Simulation summary

Crystal & System & Theory & Remark & Valence band maximum at the Γ point with respect to the top-surface vacuum level [eV] & Layer-resolved VBM weight (layer 1, numbered bottom to top) [%] & Layer-resolved VBM weight (layer 2, numbered bottom to top) [%] & Conduction band minimum at K relative to the top vacuum level [eV] & CBM weight on layer 1 from the bottom [%] & CBM weight on layer 2 from the bottom [%] \\
\hline
2L WSe2 (3R, AbA/BcB) & site order: bottom to top, uppercase = anion & HSE06 on r2SCAN+rVV10 geometries & not checked against measurements & -5.433 & 47 & 53 & -3.505 & 100 & 0.00 \\